First-principles data

We ran PBEsol ΔSCF on r²SCAN geometries on a pair made of a germanium substitutional on gallium and an aluminum substitutional on gallium in GaN (charge +1, atom: N with 1 Ge at 1.89 Å, 1 Al at 1.94 Å and 2 Ga at 2.00 Å, 1.9 Å from the defect) (remark: such values missed their lab check) and found that its N 1s BE shift vs. pristine crystal is 0.83 eV.